First-principles data

Calculations on ordered GaSe0.5S0.5 [P-6m2] (uniaxial [1-100] strain of -2.4%, laterally clamped) with r²SCAN+rVV10 yield a theoretical lowest direct bandgap of 1.677 eV.